At the DD-PBE0 on HSE06 geometries level, Cr on Ga's site in wurtzite GaN (P63mc) (charge -1, spin 2, about C3v symmetry, nucleus: N with 3 Ga at 1.89 to 1.91 Å and 1 Cr at 2.10 Å, 2.1 Å from the atom with the most spin, mean of 3 alike) shows a ¹⁴N Fermi contact hyperfine constant of -0.11 MHz, a ¹⁴N anisotropic hyperfine constant b (A∥ = a + 2b) of -0.34 MHz, an e²Qq/h (¹⁴N) of -1.64 MHz and a Voronoi spin population of the atom of 0.050 electrons. At the PBEsol on HSE06 geometries level, antisite B on the N sublattice (BN) in hexagonal BN (at the measured lattice, charge +1, spin 1/2, about C1 symmetry, nucleus: N with 3 B at 1.44 to 1.47 Å, 2.81 Å from the atom with the most spin) (remark: the state is in doubt) shows a ¹⁴N Fermi contact hyperfine constant of 7.31 MHz, a ¹⁴N anisotropic hyperfine constant b (A∥ = a + 2b) of 2.40 MHz, an e²Qq/h (¹⁴N) of -0.31 MHz and a Voronoi spin population of the atom of 0.037 electrons.